interstitial H in amorphous In-Ga-Zn-O with an In:Ga:Zn atomic ratio of 5:1:6, S6 (162-atom structural model) by r2SCAN (remark: a learned potential made the glass; the activation energy is too high, to judge by measurements) -> migration energy for long-range transport measured from the global-minimum site, charge state +1 0.94 eV
H interstitial in amorphous In-Ge-O (In:Ge = 5:1), averaged over samples by r2SCAN (remark: a learned potential made the glass; the activation energy is too high, to judge by measurements on In-Ga-Zn oxides) -> migration energy for long-range transport measured from the global-minimum site, charge state +1 1.17 eV
H interstitial in amorphous In-Sn-O (In:Sn = 9:1), S3 (153-atom structural model) by HSE06 (relaxed in HSE06) (remark: a learned potential made the glass; the activation energy is too high, to judge by measurements on In-Ga-Zn oxides) -> migration energy for long-range transport measured from the global-minimum site, charge state +1 1.26 eV
interstitial hydrogen in amorphous indium–gallium–tin–zinc oxide, In:Ga:Sn:Zn = 2:1:1:2, S5 (145-atom structural model) by r2SCAN (remark: a learned potential made the glass; the activation energy is too high, to judge by measurements on In-Ga-Zn oxides) -> migration energy for long-range transport measured from the global-minimum site, charge state +1 1.23 eV
vacant O site in amorphous In–Ga–Zn oxide (In:Ga:Zn = 3:1:2), S5 (168-atom structural model) by HSE06 (relaxed in HSE06) (remark: a learned potential made the glass; not checked against measurements; the highest saddle's energy is only estimated) -> migration energy for long-range transport measured from the global-minimum site, charge state +2 1.09 eV
H interstitial in amorphous In-Ti-O (In:Ti = 5:1), averaged over samples by HISS (remark: a learned potential made the glass; the activation energy is too high, to judge by measurements on In-Ga-Zn oxides) -> migration energy for long-range transport measured from the global-minimum site, charge state +1 1.46 eV
H interstitial in amorphous Sn-Zn-O (Sn:Zn = 1:2), S3 (154-atom structural model) by DD-PBE0 (remark: a learned potential made the glass; the activation energy is too high, to judge by measurements on In-Ga-Zn oxides) -> migration energy for long-range transport measured from the global-minimum site, charge state +1 1.30 eV